Simulation summary

formula, symmetry, system, theory, result
In₃Al₂GaN₅As, #8, -1.5% [010] uniaxial strain, LAK, density of states within about 0.4 eV of the Fermi level 0.075 states/eV per atom
Ta₂Cr₂AlC₃, #194, -, GGA-PBEsol, density of states within about 0.4 eV of the Fermi level 0.514 states/eV per atom; spin polarisation near the Fermi level 6.58 %; largest spin moment on one atom 0.699 μB
Sc₆Zn₆SnPb₂, #12, -, HSE, density of states within about 0.4 eV of the Fermi level 0.557 states/eV per atom
IrIn2BiO8, Cmmm, +0.8% biaxial strain in the (001) plane, vdW-DF2, density of states within about 0.4 eV of the Fermi level 0.262 states/eV per atom; spin polarisation near the Fermi level 15.28 %; largest spin moment on one atom 0.818 μB